Crystal; Symmetry; Method; Bulk elastic modulus [GPa]
Mg2MoO4(SeO3); P21; r2SCAN; 53
Ca4Mn2O7; Cmce; r²SCAN+U; 117
Ba2Pd2Al3; C2/m; r2SCAN; 58
W3Ta; Immm, #71; r2SCAN; 290
Pd5TiSi; P4/mmm, #123; r2SCAN; 190
IrCaGe3; I4mm, #107; r2SCAN; 99
Ga3Co; P42/mnm, #136; r2SCAN; 113
AuY2Ge; Amm2, #38; r2SCAN; 87